Calculations on C18H16N2PtS2 (Cc) with r2SCAN+rVV10 yield an electron effective mass m* of 20.00 mₑ.

Calculations on Bi2(SO4)3 (C2/c) with DFT-r2SCAN yield an electron effective mass m* of 1.80 mₑ.